Calculated properties

formula; method; remark; valence band step from the substrate to the film [eV]; conduction band step from the substrate to the film [eV]; lab value
ZrO2(110) (Fm-3m)/BaPbO3(121) (Imma) heterojunction; r2SCAN+rVV10 with HSE06 band edges; -; -0.117; 4.36; -
SrTiO3(100) (Pm-3m)/ThS2(100) (Pnma) heterojunction; r2SCAN+rVV10 with HSE06 band edges; -; -1.86; -0.176; -
P42/mnm GeO2(100) on Ia-3 Mg3P2(110); r2SCAN+rVV10 with HSE06 band edges; -; -2.76; -1.25; -
Sr2GeSe4(100) (Ama2)/ZrO2(110) (Pca2_1) heterojunction, lattice match 2; r2SCAN+rVV10 with HSE06 band edges; -; 1.57; -1.30; -
NdSF(001) (P4/nmm)/CaS(100) (Fm-3m) heterojunction; r2SCAN+rVV10 with HSE06 band edges; 4f levels left out; 0.106; -1.24; -
Ca3BN3(110) (P4/mmm)/LaCuOSe(101) (P4/nmm) heterojunction; r2SCAN+rVV10 with HSE06 band edges; -; 0.333; -1.00; -
MgAl2O4(110) (Fd-3m)/CsCl(110) (Pm-3m) heterojunction; r2SCAN+rVV10 with HSE06 band edges; -; 0.0121; 0.694; -
Sb2Te3(0001) (R-3m)/Mg4Ta2O9(0001) (P-3c1) heterojunction; r2SCAN+rVV10 with HSE06 band edges; -; 1.42; -4.26; -
F-43m BeSe(110) on P63mc ZnO(11-20); r2SCAN+rVV10 with HSE06 band edges; -; 1.60; 2.42; -
MgSe(100) (Fm-3m)/InP(100) (F-43m) heterojunction; r2SCAN+rVV10 with HSE06 band edges; -; -0.757; 0.398; -
ZnSiAs2(110) (I-42d)/AlInP2(100) (P-4m2) [zincblende (110)] heterojunction, lattice match 2; r2SCAN+rVV10 with HSE06 band edges; -; 0.569; 0.0757; -
I-42d CuBSe2(101) on P42/nmc HfO2(100); r2SCAN+rVV10 with HSE06 band edges; -; 3.01; -0.951; -
SrHCl(001) (P4/nmm)/In6S7(101) (P2_1/m) heterojunction; r2SCAN+rVV10 with HSE06 band edges; -; -1.93; 2.40; -
ZnGa2Se4(100) (I-4)/InGa3N4(010) (Cm) [wurtzite (11-20)] heterojunction; r2SCAN+rVV10 with HSE06 band edges; -; 0.221; 0.461; -
GaAs(110) (F-43m)/CdS(110) (F-43m) heterojunction; r2SCAN+rVV10 with HSE06 band edges; -; 1.39; 0.590; -
R-3m CdCN2(11-20) on Fm-3m CaF2(110); r2SCAN+rVV10 with HSE06 band edges; -; 4.09; -1.81; -
MgMoN2(10-10) (P6_3/mmc)/AlN(10-10) (P6_3mc) heterojunction; r2SCAN+rVV10 with HSE06 band edges; -; 3.33; -1.03; -
YVO4(100) (I4_1/amd)/KYS2(0001) (R-3m) heterojunction; r2SCAN+rVV10 with HSE06 band edges; -; -3.81; -2.61; -
Pn-3m Cu2O(111) on P63mc AlN(10-10); r2SCAN+rVV10 with HSE06 band edges; -; 1.37; -2.32; -
InSb(110) (F-43m)/MgWO4(11-1) (P2/c) heterojunction, lattice match 3; r2SCAN+rVV10 with HSE06 band edges; -; 4.05; -0.674; -
WSe2(0001) (P6_3/mmc)/CaGa4O7(20-1) (C2/c) heterojunction; r2SCAN+rVV10 with HSE06 band edges; -; 1.02; -2.05; -
BaSe(100) (Fm-3m)/Ca2Ge(100) (Pnma) heterojunction; r2SCAN+rVV10 with HSE06 band edges; -; -2.39; -0.421; -
YPO4(110) (I4_1/amd)/LaP(100) (Fm-3m) heterojunction; r2SCAN+rVV10 with HSE06 band edges; -; -4.55; 3.25; -
I-42d CuGaSe2(101) on C2/m AlWO4(20-1); r2SCAN+rVV10 with HSE06 band edges; -; 1.53; 0.559; -
ZnS(100) (F-43m)/Ta3N5(110) (Cmcm) heterojunction; r2SCAN+rVV10 with HSE06 band edges; -; 0.563; 1.73; -
SrZrO3(100) (Pm-3m)/HfSiO4(110) (I4_1/amd) heterojunction; r2SCAN+rVV10 with HSE06 band edges; -; 1.47; -0.970; -
ZnSe(110) (F-43m)/SnO(001) (P4/nmm) heterojunction; r2SCAN+rVV10 with HSE06 band edges; -; -0.979; 1.12; -
GaSb(110) (F-43m)/Si(110) (Fd-3m) heterojunction, lattice match 2; r2SCAN+rVV10 with HSE06 band edges; -; 0.309; -0.192; the interface of Si with GaSb: valence band offset = 0.05 eV (Si's edge is the higher, photoemission), conduction band offset = 0.49 eV (Si's edge is the higher, (110) face, amorphous Si on GaSb(110), staggered gaps, photoemission)
MgSb2O6(001) (P4_2/mnm)/Ba2SnO4(001) (I4/mmm) heterojunction, lattice match 2; r2SCAN+rVV10 with HSE06 band edges; -; -0.0285; -1.18; -
La2TiO5(001) (Pnma)/Gd3NbO7(100) (Cmcm) heterojunction; r2SCAN+rVV10 with HSE06 band edges; 4f levels left out; 0.572; 1.41; -
NdOBr(001) (P4/nmm)/MoSe2(0001) (P6_3/mmc) heterojunction; r2SCAN+rVV10 with HSE06 band edges; 4f levels left out; -2.32; 1.77; -
BaSnO3(110) (Pm-3m)/MgAl2O4(110) (Fd-3m) heterojunction, lattice match 2; r2SCAN+rVV10 with HSE06 band edges; -; 0.328; -4.36; -